First-principles data

Formula	Space group	Case	Theory	Workfunction [eV]
Ti8ZnSb2	#12	(1 1 0) surface, 7.8 Å thin film	LDA	3.9
LaCrOSe2	#12	(0 1 0) surface, 7.7 Å thin film	PBEsol	3.5
La3RhPt2In3	P-62m	(10-10) surface, 13.3 Å film	HSE06	3.0
MgZr2Mo	#123	(1 1 0) surface, 9.6 Å thin film	r²SCAN+SOC	4.2